First-principles data

Calculations on a Zn atom (bonded to 4 O; 3.72 Å from the defect) at an O vacancy (charge +2; the missing O was bonded to 3 In and 1 Zn; nearest metals In at 2.2 Å, Zn at 2.3 Å, In at 2.4 Å, In at 2.6 Å and Ga at 3.1 Å) in am-InGaZnO$_4$ with HSE06 on r2SCAN geometries (remark: such values missed their lab check; a learned potential made the glass) yield a quadrupole coupling C_Q of ⁶⁷Zn of 22.7 MHz.